At the r2SCAN meta-GGA level, an ordered alloy with Si on 1 of 32 Ge sites in Ge (space group Fd-3m) (neutral Ge31Si cell of symmetry I-43m) (remark: good to about 1 Å³) shows a volume change per Si atom (from the pure host) of -3.9 Å³.